Calculated properties

According to DD-RSH-CAM, Fe at the W position in tungstenite (tungsten disulfide) (P63/mmc, no. 194) (remark: a charge may not be stable; this method missed its lab check) has a lowest charge state that is stable of -4 e.
According to LAK on r2SCAN geometries, a Ga atom (bonded to 5 O at 1.84 to 2.15 Å) in InGaZnO4 with an amorphous structure (sample 7, generated by quenching, no defect introduced) (remark: such values missed their lab check; a learned potential made the glass) has a C_Q (e²qQ/h) of ⁷¹Ga of 13.5 MHz.
At the detailed balance with unit sticking on RPBE//rev-vdW-DF2 level, CpH adsorbed on Mo/N-terminated β-Mo2N(001) (remark: the same calculation in rev-vdW-DF2 missed its lab check on binding energies) shows a base-10 logarithm of the desorption rate constant in s⁻¹ at 200 °C of 6.1, a base-10 logarithm of the desorption rate constant in s⁻¹ at 300 °C of 8.3 and a base-10 logarithm of the desorption rate constant in s⁻¹ at 400 °C of 9.8.
At the r2SCAN-D4//ωB97X-D3(BJ) level, the gas-phase dissociative ionization e⁻ + HfCl3Br → HfCl2Br⁺ + Cl + 2 e⁻ (remark: not checked against measurements) shows a thermochemical threshold at 0 K of 12.95 eV.
At the LAK + defect scattering theory level, Mg at the Ru position in ruthenium aluminide (RuAl) (Pm-3m, no. 221) (remark: not checked against measurements) shows a specific residual resistivity (dilute limit) of 7.02 μΩ cm per at.%.
At the HSE06 level, an O vacancy close to the SiO2/GaN interface for the two polar orientations of GaN (1.4 Å deep in a-SiO2 on N-face GaN (000-1), interface 2, 2 Si neighbours, Fermi level at the GaN valence-band maximum, chemical potential from the O2 molecule) (remark: one site in one model; not checked against measurements) shows a formation energy, charge state +1 of 3.55 eV and a formation energy, charge state 0 of 4.83 eV.
According to r2SCAN+rVV10 on r2SCAN geometries, an extra molybdenum atom in organosilicate glass (SiCOH) in which every Si bears one methyl group (q = +2, EF = Eg/2 above the VBM, average of the lowest-energy sites of all cells) (remark: not checked against measurements; the glass is a bond-switching model) has a solution energy relative to bulk Mo of 5.88 eV and a solution energy referenced to the isolated Mo atom of -0.11 eV.
At the r2SCAN+rVV10 level, the reaction HfCl4 → HfCl3* + Cl* at a full inhibitor layer of aniline (bound by aniline + OH* → C6H6N* + H2O; 3.8 per nm²) on amorphous RuO2 film on Ru(0001) bearing 3.8 OH/nm² (model of the native oxide on Ru) (surface cell area 1.57 nm²) (remark: not checked against measurements; one patch of a glass that a learned potential made; the top may be a constrained point on the way into the layer) shows a transition-state energy relative to the separated reactants of 0.52 eV and an ETS(inhibited) − ETS(uninhibited), each at its best site of 2.72 eV.
According to binary-encounter-Bethe (BEB) theory on Hartree-Fock orbitals with an ωB97M-V threshold, gaseous HfCpH (name: (cyclopentadienyl)hydridohafnium) (remark: not checked against measurements; Hartree-Fock's electronic state may differ from DFT's; a ground state's spin is unsure; spin-contaminated; a structure keeps a stray imaginary mode) has a total EI cross section (50 eV) of 16.4 Å², a total EI cross section (70 eV) of 16.8 Å², a total EI cross section (100 eV) of 15.9 Å², a total EI cross section (200 eV) of 12.3 Å², a total EI cross section (500 eV) of 7.09 Å² and a total EI cross section (1000 eV) of 4.27 Å².
According to r2SCAN, C on O's site with added H near the interface of amorphous SiO2 on amorphous InGaZnO4 (model 2) (1.7 Å into the amorphous SiO2 from interface 1) (remark: one site in one model; not checked against measurements) has a hydrogen binding energy with respect to interstitial H 5.0 Å into amorphous SiO2 (positive = bound), Fermi level in the middle of the amorphous InGaZnO4 band gap of 0.94 eV and a binding energy (positive if bound) relative to interstitial H 5.0 Å into the amorphous SiO2, Fermi level at the CBM of amorphous InGaZnO4 of 1.88 eV.
According to ωB97M-V/SMD//B3LYP-D4 with no outer waters, the conversion of [HfF3(OH)(H2O)2] to [HfF4(H2O)2] in water with uptake of HF and release of H2O (remark: not checked against measurements, and ωB97M-V/SMD's mean absolute error on binding constants is 8.1 log units) has a common logarithm of the reaction equilibrium constant at 25 °C of 10.4 and a standard reaction free energy ΔG° at 25 °C of -59.3 kJ mol⁻¹.
At the LC-ωPBE-D3(BJ)/SMD//B3LYP-D4 level, the Si–O bond-breaking reaction in the etching of SiO2 by aqueous OH⁻ with N(CH3)4⁺, modeled by the Si(OH)F2-OSiH3 cluster (extra explicit H2O: 3, etchant: 1 mol/L, preassociated, mechanism: associative) (remark: this method missed its lab check; the change with temperature is unreliable) shows a log10 of the reaction rate per bond in 1/s from the Eyring equation at 80 °C with the preassociated etchant complex at 1 M of 3.8.